When trigonal ZrSnSSe3 (P3m1) (ε_biax = +1.2% in the (0001) plane) is calculated with r2SCAN+D3(BJ), the mean atomic volume is 25.6 Å3/atom. When orthorhombic BC2N (Pmm2) ([010] axis strained uniaxially by +1.5%) is calculated with DFT-PBE, the softest optical mode frequency at q = 0 (negative if unstable) is 645.1 1/cm and the mean clamped-ion dielectric constant is 5.861. When trigonal In6SbAs2P3 (P31m) (ε_biax = -1% in the (0001) plane) is calculated with DFT-PBE, the strain-induced change in total energy is 2.031 meV atom⁻¹ and the average in-plane stress (tensile positive) is -1.135 GPa. We ran DFT-PBE on rhombohedral ordered Na0.5Li0.5NbO3 (R3) (+1.6% biaxial strain in (0001), no Poisson relaxation) and found that its strain-induced change in total energy is 5.111 meV atom⁻¹ and its average in-plane stress (tensile positive) is 4.416 GPa.